{"formula": "Ni5Si", "sg": "P-62m", "xc": "PET-MAD-S 1.6 (machine-learned potential)", "atomic volume [Å³/atom]": 10.4}
{"formula": "K2Zn2STeSe", "sg": "Cm", "case": "on the lattice of K2Cd2STeSe", "xc": "HSE06", "computed minimum direct energy gap [eV]": 2.399}
{"formula": "InNi8CuSn2", "sg": "P3m1", "case": "on the lattice of PdNi8CuSn2", "xc": "AM05", "density of electronic states g(E) within roughly 0.4 eV on either side of the Fermi level [states/eV per atom]": 0.826}
{"formula": "gamma-MgH2", "case": "+1.6% uniaxial strain along [010], other dimensions held", "xc": "LDA", "computed minimum direct energy gap [eV]": 3.526}
{"formula": "FeBi2PbO6", "sg": "R3", "case": "R3 order with 42% unlike pairs", "xc": "r2SCAN", "density [g/cm3]": 9.091, "mean distance to the closest neighbouring atom [angstrom]": 2.110}
{"formula": "W3S2Se2Te2", "sg": "P3m1", "case": "P3m1 order with 4% unlike pairs", "xc": "LDA", "remark": "doubtful: it includes the strain energy of another functional's geometry", "heat of formation [eV/atom]": -0.52}
{"formula": "Pt3Au3NiSn", "sg": "Amm2", "xc": "MS-PBEl", "density of electronic states g(E) within roughly 0.2 eV on either side of the Fermi level [states/eV per atom]": 0.684, "spin polarization near the Fermi level [%]": -71.87, "maximum local spin moment [μB]": 0.943}
{"formula": "V3Co", "sg": "Pm-3n", "case": "+1% biaxial strain in the (110) plane", "xc": "HSE06", "computed electronic band gap [eV]": 0.00}